DFT results

Formula, Space group, System, Method, Remark, Result
bare TiN(100), -, "reaction MoO2Cl2 → MoO2Cl* + Cl* at a full inhibitor layer of 1,2,4-triazole (bound by triazole → C2H2N3* + ½ H2; 5.6 per nm²), 1.78 nm² cell, gas at 10 Pa", transition-state theory on r2SCAN+rVV10, "not checked against measurements; the product can fall back, so it assumes a further step that takes 1 s; with estimated vibrations", "common logarithm of the net per-site reaction rate in s⁻¹ at 250 °C, competition from other reactions ignored -11.6; common logarithm of the net per-site reaction rate in s⁻¹ at 400 °C, competition from other reactions ignored -11.6; common logarithm of the net per-site reaction rate in s⁻¹ at 550 °C, competition from other reactions ignored -12.0"
diamond cubic elemental silicon, -, "substitutional carbon neighboring substitutional nitrogen, charge 0, spin 1/2, about C3v symmetry, nucleus: N with 3 Si at 1.83 Å, part of the defect, 3.56 Å from the atom with the most spin", r2SCAN on HSE06 geometries, sensitive to the k-mesh, ¹⁴N quadrupole coupling constant e²qQ/h -3.23 MHz; spin-up minus spin-down electron count in the atom's Voronoi cell 0.008 electrons
3-layer MoS2 slab with the stacking sequence AbA-BaB-AbA, -, "sites lettered from the bottom, anions in capitals", rev-vdW-DF2 with spin-orbit coupling, not checked against measurements, average electrostatic potential at the atoms of layer 2 relative to those of layer 1 (layers numbered from the bottom) 8.5 mV; average electrostatic potential at the atoms of layer 3 relative to those of layer 2 (layers numbered from the bottom) -8.5 mV
amorphous HfO2 with 6.7 OH per 100 Å² of surface, -, "inhibitor layer of CF3COOH (bound by CF3COOH + OH* → C2O2F3* + H2O), 1.19 nm² cell", HSE06-D3(BJ)//r2SCAN+rVV10, r2SCAN+rVV10 missed its lab check on layers' densities and losses; one patch of a glass that a learned potential made, reaction energy per added molecule from 0 to 0.8 per nm² -0.88 eV; reaction energy per added molecule from 0.8 to 1.7 per nm² -0.94 eV; reaction energy per added molecule from 1.7 to 2.5 per nm² -0.69 eV; reaction energy per added molecule from 2.5 to 3.3 per nm² -0.47 eV; reaction energy per added molecule from 3.3 to 4.2 per nm² 0.00 eV; reaction energy per added molecule from 4.2 to 5 per nm² 0.45 eV
Mo(N(CH3)2)4 adsorbed on Mo(111), -, -, optB88-vdW//rev-vdW-DF2, the same calculation in rev-vdW-DF2 missed its lab check on binding energies, "G_ads (harmonic), 10 Pa, 200 °C -1.84 eV; G_ads (harmonic), 10 Pa, 300 °C -1.49 eV; G_ads (harmonic), 10 Pa, 400 °C -1.14 eV"
bare NiAl(110), -, "O atom (bonded to N, and to Al of the surface) of intact adsorbed NO, coverage 1.08 per nm²", r2SCAN+rVV10, -, length of the O–N bond 1.42 Å; distance from adsorbate O to the bonded surface Al atom 1.84 Å; vertical distance above the highest heavy atom of the adsorbate-free surface 1.5 Å
gas-phase ion-pair formation e⁻ + RhMeF → RhF⁻ + CH3⁺ + e⁻, -, -, B2GP-PLYP-D3(BJ)//ωB97X-D3(BJ), not checked against measurements; a ground state's spin is unsure, 0 K thermochemical threshold energy 10.70 eV
wurtzite GaN, P63mc, "Au on Ga's site, net spin 2 μB at charge 0 and 1 μB at charge -1", r2SCAN meta-GGA, such values missed their lab check, 0 K emission peak width (FWHM) for capture of a CBM electron by the 0 charge state 0.31 eV; photoluminescence linewidth at 0 K for recombination of a valence-band hole with the defect in charge state -1 0.31 eV